Calculated properties

We ran r2SCAN meta-GGA on FeIrGa (P-62m) and found that its energy of formation is -0.28 eV per atom.
When BaAg2SeS (I4cm) is calculated with r2SCAN+rVV10, the energy of formation is -0.98 eV per atom.
When C6 Mn12 Y1 (R-3m) is calculated with r2SCAN meta-GGA, the energy of formation is 0.02 eV per atom.
When Na2PbNp3S8 (R3m) is calculated with r2SCAN+rVV10, the energy of formation is -1.53 eV per atom.
When MgPt2Ga (P4/mmm) is calculated with r2SCAN meta-GGA, the energy of formation is -0.81 eV per atom.
We ran r2SCAN meta-GGA on Ag3 F2 S1 (Immm) and found that its energy of formation is -0.84 eV per atom.
We ran r2SCAN+rVV10 on F2 H4 O1 (P21/c) and found that its energy of formation is -1.46 eV per atom.
We ran r2SCAN meta-GGA on NaCaF4 (C2/m) and found that its energy of formation is -3.07 eV per atom.
When Na2 O7 P2 Pd1 (C2/c) is calculated with r2SCAN meta-GGA, the energy of formation is -2.12 eV per atom.
When Ho2 O3 (P-3m1) is calculated with r2SCAN meta-GGA, the energy of formation is -3.89 eV per atom. In the lab, Ho2 O3 (Ia-3) shows a formation enthalpy of -449.5 kcal/mol (298 K, combustion calorimetry).
When Li3 O8 P2 V1 (P-1) is calculated with r2SCAN+U, the energy of formation is -2.61 eV per atom.
When Ag3 Mg2 O12 P3 (C2/c) is calculated with r2SCAN meta-GGA, the energy of formation is -2.02 eV per atom.
We ran r2SCAN meta-GGA on Sr4CaYCu4Ga2O14 (C2) and found that its energy of formation is -2.26 eV per atom.
We ran r2SCAN meta-GGA on Y6Ga2Bi (Immm) and found that its energy of formation is -0.57 eV per atom.
When K2 Ni1 O6 Pu1 (I4/mmm) is calculated with r2SCAN+U, the energy of formation is -1.99 eV per atom.
We ran r2SCAN meta-GGA on Au3 C3 Nb4 Ta2 (C2/c) and found that its energy of formation is -0.48 eV per atom.
When F1 La2 N1 (R-3m) is calculated with r2SCAN meta-GGA, the energy of formation is -2.27 eV per atom.
We ran r2SCAN meta-GGA on Al1 C1 Co2 Fe1 (P4/mmm) and found that its energy of formation is -0.06 eV per atom.
When Ca4 Pd3 (R-3m) is calculated with r2SCAN meta-GGA, the energy of formation is -0.60 eV per atom.
When Ac2 Cu1 O6 Ru1 (I4/m) is calculated with r2SCAN meta-GGA, the energy of formation is -2.39 eV per atom.
We ran r2SCAN meta-GGA on ordered Na1.5Li0.5PuS3 (C2/m) and found that its energy of formation is -1.69 eV per atom.
We ran r2SCAN+rVV10 on C18H10Br2N2O4 (P21/c) and found that its energy of formation is -0.14 eV per atom.
When Ca1 Cu2 Ga1 Ge1 (Imm2) is calculated with r2SCAN meta-GGA, the energy of formation is -0.34 eV per atom.
When Ga2 I8 Pb3 (C2/m) is calculated with r2SCAN+rVV10, the energy of formation is -0.55 eV per atom.